reaction SiH3CH3* → SiH2CH3* + H* on Si-terminated CoSi2(111) precovered with 5.4 CH3 per nm², 1.12 nm² surface supercell
functional: harmonic transition-state theory on rev-vdW-DF2
remark: this method missed its lab check on clean surfaces' barriers; the surface itself rearranges; DFT didn't follow the whole path
base-10 logarithm of the forward reaction rate constant in s⁻¹ at 200 °C: 6.6
base-10 logarithm of the forward reaction rate constant in s⁻¹ at 300 °C: 7.5
base-10 logarithm of the forward reaction rate constant in s⁻¹ at 400 °C: 8.2
log10 of the backward rate constant in site⁻¹ s⁻¹ at 300 °C and unit coverages: 1.2
log10(reaction probability per collision from the gas) at 300 °C, site blocking by the layer ignored: -4.7

reaction Mo(N(CH3)2)4* → Mo(N(CH3)2)3* + N(CH3)2* on Si-terminated tetragonal MoSi2(112) precovered with 4.8 I per nm², 1.65 nm² surface supercell
functional: harmonic transition-state theory on RPBE//rev-vdW-DF2
remark: includes a transfer of charge that depends on the cell, and is probably overstated; the surface itself rearranges; the layer rearranges into a higher form than its reference, and a lower one may exist; only an estimate, as no saddle converged; may be too fast, as any rise to the separated fragments isn't counted
base-10 logarithm of the forward reaction rate constant in s⁻¹ at 200 °C: -23.7
base-10 logarithm of the forward reaction rate constant in s⁻¹ at 300 °C: -17.8
base-10 logarithm of the forward reaction rate constant in s⁻¹ at 400 °C: -13.6

reaction MoI4* + H* → MoI3* + HI* on Mo(110) precovered with 10.7 H per nm², 1.12 nm² surface supercell
functional: harmonic transition-state theory on r2SCAN+rVV10//rev-vdW-DF2
remark: the same calculation in rev-vdW-DF2 missed its lab check on clean surfaces' barriers; it may split as it lands; the barrier may be too high, as the path starts above the reactants' lowest state; close to its periodic image, so may depend on the cell's size; only an estimate, as no saddle converged; may be too fast, as any rise to the separated fragments isn't counted
log10(kf/s⁻¹) at 200 °C, per site at unit coverages: -14.6
log10(kf/s⁻¹) at 300 °C, per site at unit coverages: -9.7
log10(kf/s⁻¹) at 400 °C, per site at unit coverages: -6.3

Al(CH3)2Cl2 + RuCl3 → Ru(CH3)Cl3 + Al(CH3)Cl2 reaction with all species adsorbed on Al/Ru-terminated RuAl(110)
functional: harmonic transition-state theory on r2SCAN+rVV10//rev-vdW-DF2
remark: the same calculation in rev-vdW-DF2 missed its lab check on barriers; a bond is so stretched that an adsorbate may be little more than its pieces; close to its periodic image, so may depend on the cell's size; only an estimate, as no saddle converged; the slab's lower magnetic state isn't used
log10(kf/s⁻¹) at 200 °C, per site at unit coverages: 11.4
log10(kf/s⁻¹) at 300 °C, per site at unit coverages: 11.4
log10(kf/s⁻¹) at 400 °C, per site at unit coverages: 11.4

AlH2* + CuI* → AlH2I* + Cu* on Al/Cu-terminated η2-CuAl(001) (b < c < a setting)
functional: harmonic transition-state theory on RPBE//rev-vdW-DF2
remark: the saddle is only one stage's, and another may be higher; DFT didn't follow the whole path
log10(kf/s⁻¹) at 200 °C, per site at unit coverages: 7.3
log10(kf/s⁻¹) at 300 °C, per site at unit coverages: 8.2
log10(kf/s⁻¹) at 400 °C, per site at unit coverages: 8.8
log10 of the backward rate constant in site⁻¹ s⁻¹ at 300 °C and unit coverages: 10.7

surface reaction H2* + F* → HF* + H* at the Si-terminated HfSi(210) facet (axis convention b < c < a)
functional: harmonic transition-state theory on RPBE//rev-vdW-DF2
log10(kf/s⁻¹) at 200 °C, per site at unit coverages: -5.4
log10(kf/s⁻¹) at 300 °C, per site at unit coverages: -2.3
log10(kf/s⁻¹) at 400 °C, per site at unit coverages: -0.2
log10 of the backward rate constant in site⁻¹ s⁻¹ at 300 °C and unit coverages: 9.7

decomposition of SiH3CH3* to SiH2CH3* + H* over Co/Si-terminated CoSi(100) in the presence of coadsorbed PF3 (4.3 nm⁻²), 1.17 nm² surface supercell
functional: harmonic transition-state theory on optB88-vdW//rev-vdW-DF2
remark: the same calculation in rev-vdW-DF2 missed its lab check on clean surfaces' barriers
base-10 logarithm of the forward reaction rate constant in s⁻¹ at 200 °C: 10.4
base-10 logarithm of the forward reaction rate constant in s⁻¹ at 300 °C: 10.8
base-10 logarithm of the forward reaction rate constant in s⁻¹ at 400 °C: 11.1
log10 of the backward rate constant in site⁻¹ s⁻¹ at 300 °C and unit coverages: 12.3
log10(reaction probability per collision from the gas) at 300 °C, site blocking by the layer ignored: 0.0

reaction HfCpN* + H* → HfN* + CpH* on Hf/N-terminated HfN(100)
functional: harmonic transition-state theory on r2SCAN+rVV10//rev-vdW-DF2
remark: the same calculation in rev-vdW-DF2 missed its lab check on barriers; the saddle is only one stage's, and another may be higher; DFT didn't follow the whole path
log10(kf/s⁻¹) at 200 °C, per site at unit coverages: -11.8
log10(kf/s⁻¹) at 300 °C, per site at unit coverages: -7.6
log10(kf/s⁻¹) at 400 °C, per site at unit coverages: -4.6
log10 of the backward rate constant in site⁻¹ s⁻¹ at 300 °C and unit coverages: 4.6

I atom transfer from adsorbed SiBrI to the Si-terminated Mo5Si3(110) surface, leaving SiBr*
functional: harmonic transition-state theory on rev-vdW-DF2
remark: this method missed its lab check on barriers
base-10 logarithm of the forward reaction rate constant in s⁻¹ at 200 °C: 9.4
base-10 logarithm of the forward reaction rate constant in s⁻¹ at 300 °C: 9.9
base-10 logarithm of the forward reaction rate constant in s⁻¹ at 400 °C: 10.3
log10 of the backward rate constant in site⁻¹ s⁻¹ at 300 °C and unit coverages: 4.4

dissociation of adsorbed CHC into C2* and H* on the Ru/Si-terminated (110) surface of CsCl-type RuSi at an extra Si precoverage of 14.4 nm⁻², 0.97 nm² surface supercell
functional: harmonic transition-state theory on r2SCAN+rVV10//rev-vdW-DF2
remark: the same calculation in rev-vdW-DF2 missed its lab check on clean surfaces' barriers; an adsorbed state may be short-lived; the barrier may be too high, as the path starts above the reactants' lowest state; the surface itself rearranges
base-10 logarithm of the forward reaction rate constant in s⁻¹ at 200 °C: -7.0
base-10 logarithm of the forward reaction rate constant in s⁻¹ at 300 °C: -3.3
base-10 logarithm of the forward reaction rate constant in s⁻¹ at 400 °C: -0.8

elementary step CH3CO* + * → CH3* + CO* on Rh(100)
functional: harmonic transition-state theory on rev-vdW-DF2
remark: this method missed its lab check on barriers
base-10 logarithm of the forward reaction rate constant in s⁻¹ at 200 °C: 2.4
base-10 logarithm of the forward reaction rate constant in s⁻¹ at 300 °C: 4.4
base-10 logarithm of the forward reaction rate constant in s⁻¹ at 400 °C: 5.7
log10 of the backward rate constant in site⁻¹ s⁻¹ at 300 °C and unit coverages: 0.8

reaction Ti(CH3)2Cp2* → Ti(CH2)(CH3)Cp2* + H* on Si/Ti-terminated Ti5Si3(0001)
functional: harmonic transition-state theory on optB88-vdW//rev-vdW-DF2
remark: the same calculation in rev-vdW-DF2 missed its lab check on barriers; the program warned about an electronic state; only an estimate, as no saddle converged
base-10 logarithm of the forward reaction rate constant in s⁻¹ at 200 °C: 7.6
base-10 logarithm of the forward reaction rate constant in s⁻¹ at 300 °C: 8.6
base-10 logarithm of the forward reaction rate constant in s⁻¹ at 400 °C: 9.3
log10 of the reactive uptake coefficient per gas-surface collision at T = 300 °C: 0.0

Rh(CH2CHCH2)(CO)2* → Rh(CH2CHCH2)(CO)* + CO* step on a mixed Al/Rh-terminated RhAl(110) slab carrying 2.0 co-adsorbed CH3CH(CH2)CH3 per nm², 1.01 nm² surface supercell
functional: harmonic transition-state theory on rev-vdW-DF2
remark: this method missed its lab check on clean surfaces' barriers; the layer rearranges into a higher form than its reference, and a lower one may exist; may be too fast, as any rise to the separated fragments isn't counted
base-10 logarithm of the forward reaction rate constant in s⁻¹ at 200 °C: 10.0
base-10 logarithm of the forward reaction rate constant in s⁻¹ at 300 °C: 10.7
base-10 logarithm of the forward reaction rate constant in s⁻¹ at 400 °C: 11.1
log10(reaction probability per collision from the gas) at 300 °C, site blocking by the layer ignored: 0.0

the reaction C2H6* → C2H5* + H* on Sc/Si-terminated ScSi(010) (axes c < a < b)
functional: harmonic transition-state theory on optB88-vdW//rev-vdW-DF2
remark: the same calculation in rev-vdW-DF2 missed its lab check on barriers
base-10 logarithm of the forward reaction rate constant in s⁻¹ at 200 °C: 1.3
base-10 logarithm of the forward reaction rate constant in s⁻¹ at 300 °C: 3.0
base-10 logarithm of the forward reaction rate constant in s⁻¹ at 400 °C: 4.3
log10 of the backward rate constant in site⁻¹ s⁻¹ at 300 °C and unit coverages: 2.0
log10 of the reactive uptake coefficient per gas-surface collision at T = 300 °C: -8.1

reaction SiCH3* → CH3* + Si* on Ni-terminated δ-Ni2Si(100) (axes b < a < c) precovered with 13.4 Si per nm², 1.05 nm² surface supercell
functional: harmonic transition-state theory on RPBE//rev-vdW-DF2
remark: the surface itself rearranges
base-10 logarithm of the forward reaction rate constant in s⁻¹ at 200 °C: -2.8
base-10 logarithm of the forward reaction rate constant in s⁻¹ at 300 °C: -0.1
base-10 logarithm of the forward reaction rate constant in s⁻¹ at 400 °C: 1.8
log10 of the backward rate constant in site⁻¹ s⁻¹ at 300 °C and unit coverages: -4.4

the reaction CH3C(CH2)N* → CH2C(CH2)N* + H* on Ni/Si-terminated NiSi(010) (axes b < a < c)
functional: harmonic transition-state theory on optB88-vdW//rev-vdW-DF2
remark: the same calculation in rev-vdW-DF2 missed its lab check on barriers
base-10 logarithm of the forward reaction rate constant in s⁻¹ at 200 °C: 5.4
base-10 logarithm of the forward reaction rate constant in s⁻¹ at 300 °C: 6.6
base-10 logarithm of the forward reaction rate constant in s⁻¹ at 400 °C: 7.5
log10 of the backward rate constant in site⁻¹ s⁻¹ at 300 °C and unit coverages: 5.6